A silver–hydrogen defect pair (Ag(Si)–Hᵢ) in diamond cubic Si (charge +1, spin 1/2, about C1 symmetry) was studied in hybrid DFT (HSE06), where its net spin on all the Ag atoms equals 0.13 electrons, its net spin on all the H atoms equals 0.03 electrons and its net spin on all the Si atoms equals 0.84 electrons.